{"compound": "Bi1 Se3 Si1", "space_group": "R3̄", "method": "r²SCAN+rVV10", "average Bader charge of Bi [e]": 1.11, "average Bader charge of Si [e]": 1.64, "average Bader charge of Se [e]": -0.92}
{"compound": "Ca2 Rb2 S6 U1", "space_group": "C2/m", "method": "r²SCAN+rVV10", "average Bader charge of Rb [e]": 0.82, "average Bader charge of Ca [e]": 1.51, "average Bader charge of U [e]": 2.21, "average Bader charge of S [e]": -1.15}
{"compound": "Mn2Al13", "space_group": "P-1", "method": "r2SCAN", "average Bader charge of Mn [e]": -2.25, "average Bader charge of Al [e]": 0.35}
{"compound": "TbAl", "space_group": "Pbcm", "method": "r2SCAN", "average Bader charge of Tb [e]": 1.16, "average Bader charge of Al [e]": -1.16}
{"compound": "Cs5BrCl4", "space_group": "I4/m", "method": "r²SCAN+rVV10", "average Bader charge of Cs [e]": 0.85, "average Bader charge of Br [e]": -0.83, "average Bader charge of Cl [e]": -0.86}
{"compound": "Al6 Au3 Co1", "space_group": "P3m1", "method": "r2SCAN", "average Bader charge of Co [e]": -2.78, "average Bader charge of Au [e]": -2.71, "average Bader charge of Al [e]": 1.82}
{"compound": "Ga4 Mg4 Sr5", "space_group": "I4/m", "method": "r2SCAN", "average Bader charge of Sr [e]": 1.17, "average Bader charge of Mg [e]": 1.13, "average Bader charge of Ga [e]": -2.55}
{"compound": "YbNi₂B₂C (ytterbium nickel borocarbide)", "space_group": "I4/mmm", "method": "r2SCAN", "average Bader charge of Yb [e]": 1.59, "average Bader charge of Ni [e]": -0.11, "average Bader charge of B [e]": 0.53, "average Bader charge of C [e]": -2.43}
{"compound": "SrB2Se6", "space_group": "Cmc21", "method": "r²SCAN+rVV10", "average Bader charge of Sr [e]": 1.56, "average Bader charge of B [e]": 0.88, "average Bader charge of Se [e]": -0.55}
{"compound": "Ag12ZnAl6", "space_group": "R-3", "method": "r2SCAN", "average Bader charge of Ag [e]": -0.46, "average Bader charge of Zn [e]": 0.34, "average Bader charge of Al [e]": 0.86}
{"compound": "Pb1 Sn1 Te2", "space_group": "R3̄m", "method": "r²SCAN+rVV10", "average Bader charge of Pb [e]": 0.73, "average Bader charge of Sn [e]": 0.73, "average Bader charge of Te [e]": -0.73}
{"compound": "Ge1 La1 S3", "space_group": "Pna2₁", "method": "r2SCAN", "average Bader charge of La [e]": 1.98, "average Bader charge of Ge [e]": 1.09, "average Bader charge of S [e]": -1.02}
{"compound": "La1 Nb2 O6", "space_group": "C2/m", "method": "r2SCAN", "average Bader charge of La [e]": 2.27, "average Bader charge of Nb [e]": 2.67, "average Bader charge of O [e]": -1.27}
{"compound": "MgMn2Au4Al", "space_group": "P4/mmm", "method": "r2SCAN", "average Bader charge of Mg [e]": 1.63, "average Bader charge of Mn [e]": 0.95, "average Bader charge of Au [e]": -1.32, "average Bader charge of Al [e]": 1.76}
{"compound": "BaSi7N10", "space_group": "Pc", "method": "r2SCAN", "average Bader charge of Ba [e]": 1.61, "average Bader charge of Si [e]": 3.20, "average Bader charge of N [e]": -2.40}
{"compound": "Cu1 In1 S1 Se1", "space_group": "I2₁2₁2₁", "method": "r2SCAN", "average Bader charge of Cu [e]": 0.48, "average Bader charge of In [e]": 1.20, "average Bader charge of Se [e]": -0.76, "average Bader charge of S [e]": -0.91}